DFT results

[HSEsol] SrGa2S4 in Fddd: calculated minimum direct band gap = 3.90 eV